Calculated properties

| formula | system | functional | remark | result |
|---|---|---|---|---|
| bare silicon (001) wafer surface, 2×1 reconstructed | reaction Si3H8(g) → SiH(SiH3)2* + H* (dissociative adsorption) at the two atoms of one dimer (bare Si and bare Si), lateral cell area of 2.36 nm² | transition-state theory on rev-vdW-DF2//r2SCAN+rVV10 | r2SCAN+rVV10 missed its lab check on barriers | log10(k/s⁻¹) from the adsorbed state at 800 °C 10.9; log10(k/s⁻¹) from the adsorbed state at 1000 °C 11.2 |
| H-covered Si(001)-2×1, with one Ge atom just under the site | reaction Si3H8(g) + H* → SiH3* + Si2H6(g) (exchange with a surface group; the molecule's Si atom gives one of its own H atoms to the leaving group, and takes the surface's) at a surface Si atom, 2.36 nm² cell | transition-state theory on HSE06-D3(BJ)//r2SCAN+rVV10 | not checked against measurements; a higher saddle may lie on the way; a lower path may exist | log10(k/s⁻¹) from the adsorbed state at 800 °C 3.9; log10(k/s⁻¹) from the adsorbed state at 1000 °C 5.2 |
| α-cristobalite SiO2(101) terminated by 4.9 non-geminal single silanol groups per nm² | reaction O-MoCl4* + iPrOH → O-MoCl3(OiPr)* + HCl (co-reactant's ligand exchange; following O-H* + MoCl5 → O-MoCl4* + HCl; the grafted Mo is bonded to one O of the surface), lateral cell area of 1.63 nm² | transition-state theory on HSE06-D3(BJ)//r2SCAN+rVV10 with a ωB97M-V cluster correction | r2SCAN+rVV10 missed its lab check on barriers; the products lie above the transition state | log10(k/s⁻¹) from the adsorbed state at 100 °C 1.2; log10(k/s⁻¹) from the adsorbed state at 200 °C 3.5; log10(k/s⁻¹) from the adsorbed state at 300 °C 5.1; log10(k/s⁻¹) from the adsorbed state at 400 °C 6.1 |